DFT results

Q: What does rev-vdW-DF2//r2SCAN+rVV10 give for the reaction O-H* + ZrCp(NMe2)3 → O-Zr(C5H5)(NMe2)2* + HNMe2 (first ligand exchange) on (010)-oriented β-Ga2O3 with a hydroxylated surface, 5.8 terminal and 5.8 bridge-bonded OH per nm² (A = 1.37 nm² per surface cell) (remark: r2SCAN+rVV10 missed its lab check on barriers; a barrierless path may exist; a lower path may exist; the path ends above the lowest product, and the step's own rise may be far lower)?
A: The overall barrier height, largest energy difference between any state and a later, higher one, counting desorption is 0.26 eV.

Q: What does rev-vdW-DF2 give for an ordered monolayer of the phosphonic acid C4H11O3P (R-PO(OH)2 → RPO3* + H2, R = butyl) on (111) face of bare rhodium (molecules packed at 4.02 per nm², 1 to a cell) (remark: this kind of calculation missed its lab check; such changes were mostly too negative)?
A: The change in work function after coating (Δφ) is -1.06 eV.

Q: What does r2SCAN+rVV10 give for a C atom (in a molecule with no bond to the surface; bonded to H and 2 C; one of 3 alike) of intact adsorbed Ir(acac)3 on hydroxylated α-Al2O3(0001), with 15.3 bridging OH per nm² (coverage 0.73 per nm²)?
A: The internuclear distance of the carbon-hydrogen bond is 1.08 Å, the internuclear distance of the carbon-carbon bond is 1.40 Å and the height relative to the topmost heavy atom of the surface before adsorption is 4.9 Å.

Q: What does r2SCAN + T-matrix and Boltzmann transport give for an interstitial Co atom in wurtzite AlN (charge state -1, free-carrier scattering neglected, defect concentration 1 × 10²⁰ cm⁻³, directionally averaged) (remark: this method missed its lab check on dopants that give free carriers; the defect's scattering is probably a little low)?
A: The κL reduction at 300 K is 61 % and the additional thermal resistivity at 300 K is 4.5 m K/kW.

Task: estimate the r2SCAN result for an O atom (bonded to 4 Zn; 2.55 Å from the defect) at an O vacancy holding one H (charge -1; as H on metal; the missing O was bonded to 2 Ga and 2 Zn; nearest metals Ga at 1.1 Å, Ga at 1.7 Å, Zn at 2.3 Å, Zn at 2.4 Å and Zn at 3.5 Å) in amorphous Ga-Zn oxide (Ga:Zn = 1:1) (remark: such values missed their lab check; a learned potential made the glass; metals trap two of the electrons).
Answer: ¹⁷O quadrupolar coupling constant C_Q -3.32 MHz and ηQ 0.57

Task: estimate the r2SCAN on r2SCAN+rVV10 geometries result for an O atom (bonded to C, and to Hf of the surface) of intact adsorbed CoCp(CO)2 on bare m-HfO2(001) surface (adsorbate coverage of 0.95 per nm²) (remark: the surface is metastable, as it has a lower form; a bond of the surface opens).
Answer: O Bader charge (ground state) -1.26 e

Q: What does r2SCAN give for an interstitial He atom in TiAlN2 (I41/amd, tetragonal) (another low-energy site, He with 1 Al and 2 N neighbors, 0.95 Å from the nearest ideal Al lattice position)?
A: The minimum He-Al distance is 1.48 Å and the minimum He-N distance is 1.83 Å.

Q: What does HSE06 ΔSCF on r2SCAN geometries give for a Ga atom (with a share of the trapped electrons; neighbours O at 1.85, 1.94, 2.00 and 2.08 Å; nearest metal In at 2.89 Å; 1.77 Å from the defect) at an O vacancy (charge 0; the missing O was bonded to 2 In, 1 Ga and 1 Zn; nearest metals In at 1.7 Å, Ga at 1.8 Å, Zn at 2.2 Å, In at 2.4 Å and In at 3.4 Å) in amorphous InGaZnO_x (In/Ga/Zn molar ratio 3/2/1) (remark: not checked against measurements; a learned potential made the glass)?
A: The XPS chemical shift ΔEb of the Ga 2p level relative to its mean in the defect-free film is -0.37 eV.

Q: What does r2SCAN give for an O atom (of a hydroxyl; neighbours Zn at 1.99 Å (which has 4 O), Zn at 2.03 Å (4 O), Zn at 2.12 Å (6 O); H at 0.986 Å; 0.99 Å from the defect) at interstitial H (charge +1; as a hydroxyl; nearest metals Zn at 2.3 Å, Zn at 2.4 Å, In at 2.5 Å, Zn at 2.5 Å and Zn at 2.6 Å) in amorphous In-Zn-O with In:Zn = 1:2 (remark: such values missed their lab check; a learned potential made the glass)?
A: The ¹⁷O quadrupolar coupling constant C_Q is -5.05 MHz and the ηQ is 0.42.

Q: What does ωB97X-D3(BJ) give for the gas-phase protonolysis Al(CH3CH(CH3)O)(CH3)2 + CH3CH2OH → Al(CH3CH2O)(CH3)2 + CH3CH(CH3)OH?
A: The entropy of reaction at 298 K and 1 bar is 3.4 J/(mol K) and the zero-point energy correction to the reaction enthalpy is 0.6 kJ mol⁻¹.

Task: estimate the r2SCAN result for Pd at the [1-210](20-21) STGB in hcp Ru (tilt axis [1-210], boundary plane (20-21)) (0.72 nm² per solute atom) (remark: not checked against measurements; the host has moments that may be an artifact).
Answer: surface segregation energy from a substitutional site in bulk Ru, solute left at its as-cleaved site (negative if bound) -1.10 eV

Q: What does DD-r2SCAN give for antisite C on the Si sublattice neighboring interstitial C in 4H-SiC (minimum-energy configuration at every charge state) (remark: not checked against measurements)?
A: The ε(+2/+1) − Ev is 1.16 eV, the pressure coefficient of ε(+2/+1) − EV is 2 meV/GPa and the rate of change with pressure of EC − ET for the (+2/+1) level is 1 meV/GPa.

Task: estimate the HSE06 result for Mg replacing Si neighboring antisite Si on the N sublattice in β-Si3N4 (charge -2, spin 1/2, on the N site with 3 Si at a mean 1.74 Å, about Cs symmetry, nucleus: N with 3 Si at 1.69 to 1.78 Å, 2.83 Å from the atom with the most spin, mean of 2 alike).
Answer: ¹⁴N Fermi contact hyperfine constant 23.5 MHz, nitrogen-14 anisotropic hyperfine parameter (A∥ − a)/2 2.85 MHz, CQ(¹⁴N) -2.34 MHz, quadrupolar asymmetry parameter ηQ 0.43, Voronoi spin population of the atom 0.060 electrons and spin-up minus spin-down s occupation in the atom's PAW sphere 0.008 electrons

Task: estimate the r2SCAN ΔSCF on r2SCAN+rVV10 geometries result for an O atom (in O4Ru; bonded to Ru; one of 2 alike) of reacted RuO4 (turned into CH3O4Ru (with CH3 from the slab, on Si)) on (101) face of alpha-cristobalite (SiO2) bearing 4.9 silicon-bonded CH3 groups per square nanometer (adsorbate coverage of 0.61 per nm²) (remark: not checked against measurements; other products may be lower).
Answer: initial-state contribution to the O 1s core-level shift relative to O bonded to Ru in gas-phase RuO4 -1.02 eV

Q: What does RPBE//rev-vdW-DF2 give for CHNH* → CNH* + H* on the Al-terminated NiAl(100) surface?
A: The energy barrier for the surface reaction from the adsorbed initial state is 1.89 eV.

Q: What does harmonic transition-state theory on r2SCAN+rVV10//rev-vdW-DF2 give for the reaction Ti(N(CH3)2)2Cl2* → Ti(CH3NCH2)(N(CH3)2)Cl2* + H* on Al-terminated γ-TiAl(110) precovered with 3.7 CH3CH(CH2)CH3 per nm² (in-plane cell area 1.37 nm²) (remark: the same calculation in rev-vdW-DF2 missed its lab check on clean surfaces' barriers; the surface itself rearranges; the barrier may be too high, as the path starts above the reactants' lowest state; the energy of spin polarization is rev-vdW-DF2's; the layer rearranges into a higher form than its reference, and a lower one may exist; may include a further rebuilding of the surface; the slab's lower magnetic state isn't used; may be too fast, as any rise to the separated fragments isn't counted)?
A: The log10 kf(200 °C) in s⁻¹ is -9.0, the log10 kf(300 °C) in s⁻¹ is -5.3 and the log10 kf(400 °C) in s⁻¹ is -2.7.

Q: What does ωB97X-D3(BJ) give for the gas-phase addition Mo((CH3)3CN)2Cl2 + SiH4 → Mo((CH3)3CNH)((CH3)3CN)(SiH3)Cl2?
A: The Δ‡S at 298 K and 1 bar (singlet PES, referenced to separated reactants) is -156.5 J/(mol K) and the zero-point energy of the singlet transition state relative to the separated reactants is 3.1 kJ mol⁻¹.

Q: What does RPBE//rev-vdW-DF2 give for CH3 adsorbed on Al-terminated RuAl(100) precovered with 2.5 (EtCp) per nm² (in-plane cell area 1.61 nm²) (remark: the same calculation in rev-vdW-DF2 missed its lab check on clean surfaces; the layer rearranges into a higher form than its reference, and a lower one may exist; the search may have missed a lower arrangement of the layer)?
A: The Ead (negative = bound) is -1.00 eV.

Q: What does BEEF-vdW on rev-vdW-DF2 geometries give for an ordered monolayer of the amine C6H7N (R-NH2 → RNH2*, R = phenyl) on pristine (100) face of ZrN (molecules packed at 3.18 per nm², 1 to a cell) (remark: this kind of calculation missed its lab check; such changes were mostly too negative)?
A: The change in work function after coating (Δφ) is -0.46 eV.

Task: estimate the ωB97X-D3(BJ) result for the gas-phase proton-transfer reaction MoO2BrI + HI → MoO2I2 + HBr.
Answer: Δ‡S at 298 K and 1 bar (singlet PES, referenced to separated reactants) -151.0 J/(mol K) and zero-point energy of the singlet transition state relative to the separated reactants -2.9 kJ mol⁻¹

Task: estimate the r2SCAN result for an In atom (bonded to 5 O; to 6 O without the defect; 2.10 Å from the defect) at an O vacancy with one H 3.3 Å away (charge -1; as H on metal; the missing O was bonded to 3 In and 1 Zn; the metals nearest to the vacant site are In at 1.7 Å, In at 2.1 Å, In at 2.5 Å, In at 2.7 Å and Zn at 3.7 Å) in amorphous In-Ga-Zn oxide (In:Ga:Zn = 3:1:2) (remark: such values missed their lab check, which had only other elements; a learned potential made the glass; it may ionize in a larger cell; metals trap two of the electrons, and in HSE06 such forms are almost never as stable as charge +1; the sign means little, as η is near 1).
Answer: quadrupole coupling constant C_Q of ¹¹⁵In 205 MHz and ηQ 0.90

Q: What does RPBE on rescaled rev-vdW-DF2 geometries give for outward migration of phosphorus at the Si/Ti-terminated (0001) surface of Ti5Si3 (from the preferred subsurface site in the top 2.15 Å to the preferred adsorption site, at 2.1 P atoms per nm²) (remark: not checked against measurements)?
A: The overall energy barrier without zero-point correction is 2.61 eV.

Q: What does LAK on r2SCAN geometries give for a Zn atom (bonded to 4 O; 2.77 Å from the defect) at an O vacancy (charge 0; the missing O was bonded to 1 Ga and 2 Zn; nearest metals Zn at 1.6 Å, Zn at 1.6 Å, Ga at 2.4 Å, Zn at 2.7 Å and Zn at 2.8 Å) in amorphous Ga-Zn-O with Ga:Zn = 1:5 (remark: such values missed their lab check; a learned potential made the glass)?
A: The ⁶⁷Zn NMR quadrupolar coupling parameter C_Q is 19.9 MHz.

Task: estimate the LAK on r2SCAN+rVV10 geometries result for Ge-substituted 2H-WS2 (P63/mmc, 2.08% of S replaced, N_Ge = 7.7×10²⁰ cm⁻³) (layered bulk, q = 0 dopants in a periodic supercell, cell fixed at the host r2SCAN+rVV10 lattice, dopant site 3m, spin-orbit coupling not included) (remark: not checked against measurements; another form is close in energy, and other methods may prefer it).
Answer: VBM energy of the doped crystal relative to the pristine VBM, after alignment at the host cores 0.067 eV, valence-band-edge spectral weight after doping 92 %, percentage contribution of germanium to the valence band maximum (VBM) 3.2 %, difference in valence band edge energy between spin channels (minority minus majority) 0.080 eV, host-core-aligned shift of the conduction band minimum (CBM) with doping 0.013 eV and Bloch spectral weight of the CB edge 98 %